Simulation summary

Compound  Symmetry  Theory  Modulus of rigidity (G) [GPa]  Elastic modulus (E) [GPa]
SiN2  Pa-3  r2SCAN  369  820